{"formula": "orthorhombic LiPm2S4Tl", "sg": "No. 63", "xc": "r2SCAN+rVV10", "distance to the next valence band [eV]": 0.00}
{"formula": "Sr4RhNbO8", "sg": "Cmmm", "xc": "r2SCAN", "distance to the next valence band [eV]": 0.05}
{"formula": "triclinic AsNbO4", "sg": "No. 2", "xc": "r2SCAN", "distance to the next valence band [eV]": 0.28}
{"formula": "SrScH5", "sg": "C2/c", "xc": "r2SCAN", "distance to the next valence band [eV]": 1.06}
{"formula": "monoclinic AgMnO4", "sg": "No. 14", "xc": "r2SCAN", "distance to the next valence band [eV]": 0.00}
{"formula": "tetragonal Fr3H5Zn", "sg": "No. 140", "xc": "r2SCAN", "distance to the next valence band [eV]": 1.11}
{"formula": "rhombohedral F3LiZn", "sg": "No. 161", "xc": "r2SCAN", "distance to the next valence band [eV]": 0.00}
{"formula": "trigonal F9Fr3Hg2Pb", "sg": "No. 164", "xc": "r2SCAN", "distance to the next valence band [eV]": 1.45}
{"formula": "monoclinic ordered CsIn0.5Al0.5Se2", "sg": "No. 5", "xc": "r2SCAN+rVV10", "distance to the next valence band [eV]": 0.11}
{"formula": "hexagonal ordered ZrI1.5Cl1.5", "sg": "No. 189", "xc": "r2SCAN+rVV10", "distance to the next valence band [eV]": 2.53}
{"formula": "devitrite (Ca3Na2O16Si6)", "xc": "r2SCAN", "distance to the next valence band [eV]": 0.02}
{"formula": "rhombohedral AuO2Y", "sg": "No. 166", "xc": "r2SCAN", "distance to the next valence band [eV]": 0.48}
{"formula": "monoclinic C16H9N3O2", "sg": "No. 9", "xc": "r2SCAN+rVV10", "distance to the next valence band [eV]": 0.00}
{"formula": "tetragonal Al2Se4Zn", "sg": "No. 111", "xc": "r2SCAN", "distance to the next valence band [eV]": 0.00}
{"formula": "RbKHgO2", "sg": "I4mm", "xc": "r2SCAN", "distance to the next valence band [eV]": 0.00}
{"formula": "La3GaTe6", "sg": "Cmc21", "xc": "r2SCAN+rVV10", "distance to the next valence band [eV]": 0.08}